- clean Ge(111)-2×2 adatom surface, reaction SiH3CH3(g) → SiH3* + CH3* (dissociative adsorption; SiH3 goes to the Ge rest atom and CH3 to the Ge adatom) at an adatom and the nearest rest atom (bare Ge and bare Ge), 1.66 nm² cell: transition-state theory on r2SCAN+rVV10 (remark: this method missed its lab check on barriers) log10 of the reaction rate per free site in s⁻¹ from the gas at 1 Torr and 300 °C -10.3, log10 of the reaction rate per free site in s⁻¹ from the gas at 1 Torr and 400 °C -8.5, log10 of the reaction rate per free site in s⁻¹ from the gas at 1 Torr and 500 °C -7.2, log10 of the rate constant in s⁻¹ from the adsorbed state at 300 °C -3.0, log10 of the rate constant in s⁻¹ from the adsorbed state at 400 °C -1.0, log10 of the rate constant in s⁻¹ from the adsorbed state at 500 °C 0.5
- α-cristobalite SiO2(101) terminated by 4.9 non-geminal single silanol groups per nm², reaction O-Cu(acac)* + H2 → O-CuH* + Hacac (co-reactant's ligand exchange; following O-H* + Cu(acac)2 → O-Cu(acac)* + Hacac; the grafted Cu is bonded to one O of the surface), 1.63 nm² cell: transition-state theory on r2SCAN+rVV10 (remark: this method missed its lab check on barriers; the products lie above the transition state) log10 of the reaction rate per free site in s⁻¹ from the gas at 1 Torr and 100 °C -11.9, log10 of the reaction rate per free site in s⁻¹ from the gas at 1 Torr and 200 °C -8.7, log10 of the reaction rate per free site in s⁻¹ from the gas at 1 Torr and 300 °C -6.6, log10 of the reaction rate per free site in s⁻¹ from the gas at 1 Torr and 400 °C -5.1